compound; case; functional; remark; result
HfO2/SiO2 on (001) Si0.5Ge0.5 coherently strained to silicon; "O atom (bonded to 3 Hf at 2.08 to 2.16 Å; 4.3 Å into the amorphous HfO2 from the SiO2/HfO2 interface nearest the channel's upper face) in a stack"; HSE06 ΔSCF; "atoms' shifts narrowly missed their lab check; one small model of the interface; the alloy is an ordered stand-in; includes this model's interface dipole"; O 1s photoelectron peak shift in binding energy, zeroed at the mean line within the amorphous SiO2 film on the channel's upper side -1.68 eV
α-cristobalite SiO2(101) with a single-silanol density of 4.9 nm⁻²; "reaction O-InMe(dmp)* + NH3 → O-In(NH2)(dmp)* + CH4 (co-reactant's ligand exchange; following O-H* + InMe2(dmp) → O-InMe(dmp)* + CH4; the grafted In is bonded to one O of the surface; dmp = 3-dimethylaminopropyl), lateral cell size 1.63 nm²"; r²SCAN+rVV10; -; "energy of the slab's highest occupied state with respect to vacuum prior to reaction -5.78 eV; energy of the slab's lowest unoccupied state relative to the vacuum level before reaction -1.01 eV"
lanthanum-doped zinc blende ZnO, 4.17% of cation sites, with vacancy compensation on 2.08% of cation sites; no applied stress, one SQS realization with cell contents Zn45La2O48; r²SCAN+rVV10; not checked against measurements; energy above the wurtzite phase 15.1 meV per formula unit
Cl–Si(100)(2×1) with one Si–Cl bond per dimer atom; "F atom (in F2Si; bonded to Si; one of 2 alike) of reacted SiF2 (turned into ClF2Si (with Cl from the slab, on Si)), coverage = 0.85/nm2"; r²SCAN ΔSCF on r²SCAN+rVV10 geometries; "its lab check passed, but had no case like this; other products may be lower"; F 1s binding energy (referenced to the vacuum level of the adsorbate-free surface, calibrated to one measured line) 691.73 eV
the aqueous cleavage of the In-N bond of In(OH)F(H2O)-NHIn(OH)2(H2O) (a cluster model of InN) by HF; 3 further explicit waters, etchant at 1 mol/L, a path on which the metal first binds the new group; LC-ωPBE-D3(BJ)/SMD//B3LYP-D4; "this method missed its lab check; the change with temperature is unreliable; the metal has fewer neighbors than in many solids, so may react far more easily than its film; the metal may hold too few waters; ωB97M-V's barriers on metals are below measured ones; forms with a further bridge, which can be much lower, were left out"; common logarithm of the transition-state theory (TST) rate per bond per second in 1 molar etchant at 80 °C 2.5
clean GaP (110); reaction N (adatom) + P (top layer) → N (top layer) + P (adatom) (incorporation of an adatom), lateral cell area of 1.25 nm²; RPBE//r²SCAN+rVV10; "not checked against measurements; includes a rearrangement of the surface"; incorporation energy ΔE (exothermic negative) -0.27 eV
a-HfO2 on monolayer WS2; "O atom (bonded to 3 Hf at 2.11 to 2.18 Å; 2.3 Å from the defect's centre; 6.3 Å into the amorphous HfO2 from the other interface) at an O vacancy (charge +2; 6.2 Å into the amorphous HfO2 from the interface) in a stack"; r²SCAN ΔSCF on HSE06+D3(BJ) geometries; "atoms' shifts narrowly missed their lab check; one small model of the interface; includes a wider rearrangement of the stack"; ΔE_B(O 1s) referenced to the average line position inside the a-HfO2 layer without the defect -0.08 eV
CH3N(CH3)CH2CH_ads → CH3N(CH3)CHCH_ads + H_ads on aluminum-terminated NiAl(100); -; harmonic transition-state theory on r²SCAN+rVV10//rev-vdW-DF2; the same calculation in rev-vdW-DF2 missed its lab check on barriers; "log10 of the forward rate constant in s⁻¹ at 200 °C 5.1; log10 of the forward rate constant in s⁻¹ at 300 °C 6.5; log10 of the forward rate constant in s⁻¹ at 400 °C 7.6; log10(k_rev/s⁻¹) at 300 °C, per site at unit coverages 1.8"
Si0.5Ge0.5(100) with OH bonded to each dimer's Si and H bonded to its Ge, alternating from side to side along the dimer row; "band of the antisymmetric Si-C stretch of CH3 bonded to Si (mixed with the rock of CH3 bonded to Si; 2 modes per cell) at the reacting site after the step O-H* + SiMe3(NMe2) → O-SiMe3* + HNMe2, A_cell = 1.2 nm²"; rev-vdW-DF2; "one random arrangement of the alloy; the product may have lower forms"; intensity-weighted band center in the harmonic approximation 682 1/cm
a (110) superlattice of perovskite SrTiO3 and SrHfO3; 1 and 3 cation planes in turn, stress-free, space group P21, pseudocubic axes a ≤ b; DFT-PBEsol; the same calculation in PBEsol on the r2SCAN+rVV10 structure missed its lab check; "optical dielectric constant along the a axis 4.75; bb component of the electronic dielectric tensor 4.75; ε^∞_cc 4.60"
breakdown of (CH3)2NNH2* into N(CH3)2* and NH2* on an Ru(0001) surface carrying a preadsorbed O layer of 9.8 atoms per nm²; lateral cell area: 1.02 nm²; rev-vdW-DF2; "this method missed its lab check on clean surfaces' barriers; any barrier to entering the layer is left out"; apparent activation barrier, referenced to the gas-phase reactant -1.31 eV
α-Al2O3(0001) (hydroxylated, bridging OH: 15.3 nm⁻²); "band of the Al-O stretch of O bonded to two Al and Ru (mixed with the bend of CH bonded to two C and Ru; one mode per cell) at the reacting site after the step O-H* + Ru(EtCp)2 → O-Ru(EtCp)* + EtCpH, A_cell = 1.4 nm²"; DFT-PBEsol; "such values missed their lab check in r2SCAN+rVV10; the product may have lower forms"; ω_harm 748 1/cm
Hf0.5Zr0.5O2 + 3.12 at.% Sc + 3.12 at.% P (cation basis), orthorhombic Pbca, antipolar; no applied stress, one SQS realization with cell contents Hf15Zr15ScPO64; HSE06 on r²SCAN+rVV10 geometries; not checked against measurements; energy above the polar orthorhombic phase (Pca2_1) 1.4 meV per formula unit
(0001) face of bare cobalt; ordered monolayer of the carboxylic acid C13H23F3O2 (R-COOH → RCOO* + ½ H2, R = 12,12,12-trifluorododecyl), 4.76 × 10¹⁴ molecules/cm², 1 per cell; rev-vdW-DF2; "this kind of calculation missed its lab check; such tilts were far too large"; tilt angle of the tails relative to the surface normal 33 degrees
monoclinic As2Te3; C in an interstitial position; r²SCAN+rVV10; "the spin is unsure; a lower state may be missing; this charge state isn't settled"; local magnetic moment on the C atom in charge state +1, within its PAW sphere 0.21 μ_B
cation-codoped polar orthorhombic HfO2 containing Y (3.12% of cation sites) and V (3.12% of cation sites); fully relaxed, one Hf30YVO64 SQS, lowest unconstrained polarization switching pathway found for 32 f.u.; HSE06 on r²SCAN+rVV10 geometries; "not checked against measurements; the saddle is unconfirmed"; polarisation switching barrier 39.3 meV per formula unit